DFT results

1. low quartz (silicon(IV) oxide), F interstitial defect next to Ge at the Si position, charge 0, spin 1/2, about C1 symmetry, nucleus: O with 2 Si at 1.60 to 1.63 Å, 2.45 Å from the atom with the most spin: DFT-HSE06 (remark: HSE06, which gave the structure, may spread the hole too far) isotropic ¹⁷O hyperfine constant A_iso 0.04 MHz, oxygen-17 anisotropic hyperfine constant b, defined by A∥ = a + 2b -8.00 MHz, C_Q(¹⁷O) -4.86 MHz, EFG asymmetry (V_xx − V_yy)/V_zz 0.49, spin-up minus spin-down electron count in the atom's Voronoi cell 0.041 electrons, net p-electron spin within the atom's projector augmented-wave sphere 0.037 electrons
2. monoclinic hafnium(IV) oxide, O self-interstitial next to a H interstitial defect, charge 0, spin 1/2, about C1 symmetry, nucleus: O with 3 Hf at 2.03 to 2.11 Å, 2.35 Å from the atom with the most spin: PBEsol on HSE06 geometries (remark: this charge is never the stable one) isotropic ¹⁷O hyperfine constant A_iso -21.1 MHz, oxygen-17 anisotropic hyperfine constant b, defined by A∥ = a + 2b -16.4 MHz, C_Q(¹⁷O) 1.05 MHz, spin-up minus spin-down electron count in the atom's Voronoi cell 0.100 electrons